Calculated properties

## pair of neutral He and Mn atoms in vacuum, energies in the center-of-mass system, collision at zero impact parameter, lowest state found
scalar-relativistic PBE0 results
remark: not checked against measurements
minimum approach distance at an energy of 1 eV: 1.831 Å
minimum approach distance at an energy of 3 eV: 1.389 Å
minimum approach distance at an energy of 10 eV: 1.052 Å
minimum approach distance at an energy of 30 eV: 0.793 Å
minimum approach distance at an energy of 100 eV: 0.540 Å
minimum approach distance at an energy of 300 eV: 0.3652 Å